Computed values

Within DFT-r2SCAN, tetragonal barium palladium antimonide BaPd2Sb2 in No. 139 (spin-restricted) is found to have a ρ of 7.89 g/cm³, a cohesive energy per atom of 3.92 eV atom⁻¹ and a DOS(E_F) of 0.39 per eV per atom.